First-principles data

Within HSE06 with independent particles, at 589 nm, the barium tantalum oxide Ba4Ta2O9 (P63/m, no. 176) (wavelength: 589) is found to have a refractive index at 589 nm, if that lies below the direct gap, on HSE06's bands of 1.90 and a birefringence at 589 nm, if that lies below the direct gap, on HSE06's bands of 0.066.
Within HSE06 with independent particles, at 589 nm, KTaO3 (Pm-3m) (wavelength: 589) is found to have a refractive index at 589 nm, if that lies below the direct gap, on HSE06's bands of 2.11 and a birefringence at 589 nm, if that lies below the direct gap, on HSE06's bands of 0.000.